{"compound": "Pb2SeTe", "space_group": "#166", "method": "PBE", "remark": "doubtful: it includes the strain energy of another functional's geometry", "heat of formation [eV per atom]": -0.5}
{"compound": "C40 VSi2", "space_group": "P6222", "system": "(0001) surface, 6.3 Å film", "measured": "VSi2 (P6222): work function 3.2 eV (298 K)", "method": "PBEsol", "vacuum work function [eV]": 4.2}
{"compound": "Ga2AlP2As", "space_group": "#44", "system": "substitutional nitrogen impurity at the phosphorus site (next to 2 Al and 2 Ga), 1 out of 10", "method": "MACE-MPA-0 (machine-learned potential)", "energy of substitution [eV]": 0.4}
{"compound": "TiN(001) surface", "system": "d_slab = 18.9 Å", "method": "PBE", "remark": "doubtful: it includes the strain energy of another functional's geometry", "γ_surf [J/m^2]": 1.3}
{"compound": "Ni2Pd(010) surface", "space_group": "#71", "system": "d_slab = 5.3 Å", "method": "PBEsol", "vacuum work function [eV]": 4.9}
{"compound": "Ta3CN2", "space_group": "#155", "system": "substitutional bismuth impurity at the tantalum site, 1 out of 12", "method": "r²SCAN+SOC", "DOS within ~0.4 eV of EF [states/eV per atom]": 0.270}
{"compound": "D022 Al3Ta(100) surface", "system": "d_slab = 5.8 Å", "measured": "Al3Ta (phase not stated): work function 3 eV (1500 K, approximate)", "method": "PBE", "vacuum work function [eV]": 4.4}
{"compound": "SnHfS2Se2", "space_group": "#156", "system": "substitutional fluorine impurity at the sulfur site (next to 3 Hf), 1 out of 8", "method": "HSE06", "remark": "doubtful: the moment doesn't fit the electron count, so bands are partly filled on this k-mesh", "theoretical widest DOS gap near the Fermi level EF [eV]": 1.310, "theoretical HOMO-LUMO gap [eV]": 0.000, "total spin magnetic moment of the cell [μ_B]": 0.500, "max. atomic spin moment ms [μ_B]": 0.075}
{"compound": "rocksalt LiI(110) surface", "system": "d_slab = 4.3 Å", "method": "PBEsol+D3", "γ_surf [J/m^2]": 0.4}
{"compound": "BiSb3STe5", "space_group": "#8", "method": "PBE+D3(BJ)", "cell length a [Å]": 7.337, "length of lattice vector b [Å]": 4.235, "cell length c [Å]": 19.77, "mass per unit volume [g cm⁻³]": 6.778, "mean nearest-neighbour (NN) spacing [Å]": 2.994, "average distance between S and its 6 nearest neighbours [Å]": 2.951}
{"compound": "AlInZnO4(11-20) surface", "space_group": "#160", "system": "d_slab = 4.9 Å", "method": "WC", "electron affinity [eV]": 4.4}
{"compound": "Ga2TeSe", "space_group": "#160", "method": "PBE+D3(BJ)", "V/N [Å³/atom]": 27}
{"compound": "Sn2Ag2Co(11-20) surface", "space_group": "#187", "system": "d_slab = 4.4 Å", "method": "PBEsol", "DOS within ~0.2 eV of EF [states/eV per atom]": 0.922, "spin polarisation of the electronic states near the Fermi level [%]": -35.35, "max. atomic spin moment ms [μ_B]": 0.937}
{"compound": "S", "space_group": "#154", "measured": "S (Fddd): band gap 2.5 eV", "method": "HSE06", "theoretical bandgap energy [eV]": 2.8}
{"compound": "HfLa2BaO6", "space_group": "#14", "method": "SevenNet-l3i5+D3(BJ) (machine-learned potential)", "bulk modulus [GPa]": 108}
{"compound": "SnZrS4", "system": "(110)-oriented film, approx. thickness: 8 Å, orientation: {100} (parent cubic basis), substitution: Te for outermost S", "method": "HSE06@PBE", "E_vac − E_VBM [eV]": 6.1}